HSE06 at r²SCAN's lattice gives H in an interstitial position (H_{i}) in diamond (C) (+1 charge state, C1 symmetry, close to C2) a H–C separation averaged over 2 neighbours of the defect's hydrogen atom (96-site supercell, single-k-point sampling) of 1.148 Å.